DFT results

| compound | symmetry | method | Ta 5d electron count per atom (filled states) | Al 3p electron count per atom (filled states) | C 2p electron count per atom (filled states) | C 2p-band center vs. E_F (occupied states) [eV] |
|---|---|---|---|---|---|---|
| Al₄Ta₂C₅ | R-3m, No. 166 | r2SCAN | 3.7 | 1.5 | 3.7 | -3.80 |